Calculated properties

amorphous InGaZnO4 of low density (5.53 g/cm³), O atom (bonded to 1 In and 2 Ga at 1.85 to 2.19 Å), defect-free, quenched sample 1 by HSE06 on r²SCAN geometries (remark: such values missed their lab check; a learned potential made the glass) => C_Q (e²qQ/h) of ¹⁷O 7.10 MHz